Ti<sub>2</sub>ZnN (titanium zinc nitride) (C2/m) by DFT (r2SCAN) => lattice parameter a 5.184 Å, b lattice parameter 2.996 Å, c-axis lattice parameter 6.876 Å, mass density 5.628 g/cm3, avg. NN distance r<sub>NN</sub> 2.248 Å, average distance from Ti to its 3 nearest neighbors 2.070 Å
Na2ZnSnSeS3 (Cm) by DFT (r2SCAN) => lattice parameter a 7.892 Å, b lattice parameter 7.787 Å, c-axis lattice parameter 7.698 Å, mass density 3.279 g/cm3, avg. NN distance r<sub>NN</sub> 2.471 Å, lattice parameter β (conventional cell) 119.8 deg